Simulation summary

Sr4Se3S (R-3m) by r2SCAN+rVV10 → G-modulus 32 GPa, modulus of elasticity in tension 79 GPa
BaThPd2P2 (P63/mmc) by r2SCAN meta-GGA → G-modulus 43 GPa, modulus of elasticity in tension 111 GPa
Ti2MoPb (P4/mmm) by r2SCAN meta-GGA → G-modulus 57 GPa, modulus of elasticity in tension 149 GPa
ZrSn2Se4 (Pbam) by r2SCAN+rVV10 → G-modulus 12 GPa, modulus of elasticity in tension 30 GPa
La7Os4C9 (C2/m) by r2SCAN meta-GGA → G-modulus 48 GPa, modulus of elasticity in tension 125 GPa
Lu2MgNi9 (R3m) by r2SCAN meta-GGA → G-modulus 71 GPa, modulus of elasticity in tension 186 GPa
CrB-type ThCo by r2SCAN meta-GGA → G-modulus 23 GPa, modulus of elasticity in tension 63 GPa
Hf2NiGa3 (Cm) by r2SCAN meta-GGA → G-modulus 76 GPa, modulus of elasticity in tension 194 GPa